Simulation summary

Calculations on the Fm-3m DyH2(111)/P2_1/c La2SiO5(10-1) interface with r2SCAN+rVV10 (remark: this method failed a lab check: work of separation) yield an interface separation energy of 1.02 J m⁻².
With r2SCAN+rVV10, we obtain for the P-3m1 Mg3Sb2(10-11)/R-3m GaGeTe(0001) interface an interface separation energy of 0.265 J m⁻², a shortest interatomic distance across the interface of 3.18 Å and an interfacial dipole shift of -0.0462 eV.
Calculations on Fm-3m TiN(100) on Im-3m Nb(100) with r2SCAN+rVV10 yield an interface separation energy of 2.78 J m⁻², a shortest interatomic distance across the interface of 2.23 Å and a contact potential of -0.801 eV.
Calculations on Pm-3m SrTiO3(100) on P-4m2 AlGaAs2(100) [zincblende (110)], fit 4 with r2SCAN+rVV10 yield an interface separation energy of 1.01 J m⁻², a shortest interatomic distance across the interface of 1.77 Å and an interfacial dipole shift of -3.42 eV.
Calculations on F-43m ZnTe(110) on P42/ncm AuBr(001) with r2SCAN+rVV10 yield an interface separation energy of 0.190 J m⁻², a shortest interatomic distance across the interface of 3.53 Å and an interfacial dipole shift of 0.156 eV.
Calculations on Fm-3m MgO(100) on R-3m Bi2Te2S(0001) with r2SCAN+rVV10 yield an interface separation energy of 0.315 J m⁻², a shortest interatomic distance across the interface of 3.39 Å and an interfacial dipole shift of -0.0418 eV.
Calculations on the P6_3/mmc Ti2AlC(0001)/F-43m GaAs(111)B interface with r2SCAN+rVV10 (remark: this method failed a lab check: work of separation) yield an interface separation energy of 3.76 J m⁻².
Calculations on the F-43m AlP(110)/R-3c LaAlO3(10-14) interface with r2SCAN+rVV10 yield an interface separation energy of 2.10 J m⁻², a shortest interatomic distance across the interface of 1.82 Å and an interfacial dipole shift of 2.00 eV.